DFT results

| compound | system | functional | remark | core-level In 3d5/2 binding energy (from the vacuum level of the adsorbate-free surface, calibrated to one measured line) [eV] |
|---|---|---|---|---|
| clean amorphous InGaZnO4 | surface In atom (bonded to 4 O, and to N of the adsorbate; 1.1 Å below the adsorbate-free surface's top heavy atom) beside intact adsorbed Sn(NMe2)4, coverage 0.86 per nm² | HSE06 ΔSCF on r²SCAN+rVV10 geometries | its lab check passed, but had no case like this; one small patch, and a learned potential made the glass; its calibration, in a metal, may not carry over | 450.27 |